{"compound": "a single Au adatom at an A step (with a square microfacet) of Ir(111)", "method": "transition-state theory on r2SCAN+rVV10", "remark": "this method missed its lab check on barriers", "jump rate per path parallel to the step at its foot, 25 °C [s⁻¹]": 6000, "jump rate per path parallel to the step at its foot, 100 °C [s⁻¹]": 330000, "jump rate per path parallel to the step at its foot, 250 °C [s⁻¹]": 3.3e+07, "jump rate per path parallel to the step at its foot, 400 °C [s⁻¹]": 4.1e+08}
{"compound": "rhodium (Rh)", "space_group": "Fm-3m", "system": "pure shear stress on the (001) plane in the [110] direction", "method": "DFT-PBEsol", "remark": "not checked against measurements; in r2SCAN an instability sets in before the peak", "shear strain (engineering) at peak stress [%]": 18.7}
{"compound": "4H-SiC", "space_group": "P63mc", "system": "vanadium (V, which isn't a vacancy) on Si's site next to interstitial F, 4H polytype, charge -1, spin 1/2, on the hexagonal site of Si, about Cs symmetry, nucleus: Si with 1 F at 1.88 Å and 4 C at 1.91 to 1.94 Å, 3.08 Å from the atom with the most spin, mean of 2 alike", "method": "DFT-HSE06", "remark": "a mean over unlike nuclei or directions", "Voronoi spin population of the atom [electrons]": 0.009, "spin-up minus spin-down s occupation in the atom's PAW sphere [electrons]": 0.003, "net p-electron spin within the atom's projector augmented-wave sphere [electrons]": 0.005}
{"compound": "CH3CH(CH3)OH* → CH3CH(CH2)OH* + H* on Mo(110) precovered with 5.3 Br/nm²", "system": "surface cell area 1.12 nm²", "method": "RPBE//rev-vdW-DF2", "remark": "any barrier to entering the layer is left out", "TS energy vs. gas-phase reactant [eV]": 1.47}